First-principles data

Formula  Space group  Method  Lowest optical phonon frequency at Γ (imaginary shown as negative) [cm-1]
hexagonal CaYS2 (calcium yttrium sulfide)  P63/mmc, hexagonal  PBEsol  73.13
tetragonal VGeSb  P4/nmm, tetragonal  PBEsol  109.0
triclinic Au4InSi (gold indium silicide)  P-1, triclinic  MACE-MPA-0 (machine-learned potential)  16.91
tetragonal PtGaSi (platinum gallium silicide)  P4/nmm, tetragonal  MACE-MPA-0 (machine-learned potential)  73.89
tetragonal La4CoTe2 (lanthanum cobalt telluride)  I4/mmm, tetragonal  PET-OMat-S (machine-learned potential)  42.08
ZrPtPd2  Cmcm  PBEsol  99.99
tetragonal Ca4Al2N (calcium aluminum nitride)  I41/amd, tetragonal  PBEsol  76.99
orthorhombic Li4CuNBr2  Immm, orthorhombic  PBEsol  74.52
PbMnBr4  P2/m  SevenNet-0+D3(BJ) (machine-learned potential)  40.74
orthorhombic HfTi5Ga6 intermetallic  Immm, orthorhombic  PBEsol  77.62
rhombohedral InGa4P5 (indium gallium phosphide)  R3m, rhombohedral  PET-OMat-S (machine-learned potential)  47.15
rhombohedral Ca2Pd6Si (calcium palladium silicide)  R-3m, rhombohedral  r2SCAN  76.35
Zr3Te  P4/mmm  SevenNet-0 (machine-learned potential)  104.6
tetragonal FeCo8 intermetallic  I4/mmm, tetragonal  PET-OMat-S (machine-learned potential)  161.7
tetragonal W2MoGe3Si3  I4mm, tetragonal  r2SCAN  102.8
delta-phase Y4Zr3O12  -  SevenNet-0+D3(BJ) (machine-learned potential)  66.77
tetragonal LaBiO2Te  I4mm, tetragonal  MACE-MPA-0 (machine-learned potential)  44.02
orthorhombic Zr3Ti2N5 (zirconium titanium nitride)  Immm, orthorhombic  PET-MAD-S 1.6 (machine-learned potential)  126.0
monoclinic Zr2TiS6 (zirconium titanium sulfide)  C2/m, monoclinic  rVV10  -72.17
tetragonal PtAgCu2 intermetallic  I4/mmm, tetragonal  MACE-MPA-0 (machine-learned potential)  96.52
rhombohedral CdHg2Zn2S5 (cadmium mercury zinc sulfide)  R3m, rhombohedral  PBEsol  20.74
tetragonal CoAg2Al2 intermetallic  I4mm, tetragonal  PET-OMat-S (machine-learned potential)  71.19
orthorhombic Ag2SnSe3 (silver tin selenide)  Imm2, orthorhombic  PET-OMat-S (machine-learned potential)  28.51
FePt3Ni4  Immm  PBEsol  99.47
tetragonal Nb2CrRu intermetallic  P4/mmm, tetragonal  PBEsol  128.1
RuRh2Co2Al5  Cm  PET-OMat-S (machine-learned potential)  159.3
rhombohedral Zr2TaMoC4 (zirconium tantalum molybdenum carbide)  R3m, rhombohedral  SevenNet-l3i5 (machine-learned potential)  76.42
orthorhombic MgYRh intermetallic  Pnma, orthorhombic  PBEsol  77.74
tetragonal AgCu2Zn3 intermetallic  P4/mmm, tetragonal  PBEsol  80.94
tetragonal Ga2SiS  I-42d, tetragonal  MACE-MPA-0 (machine-learned potential)  54.99
Ti2Co3Ga  P-3m1  PBEsol  100.9
cubic Y2CoZn intermetallic  Fm-3m, cubic  MACE-MPA-0 (machine-learned potential)  46.16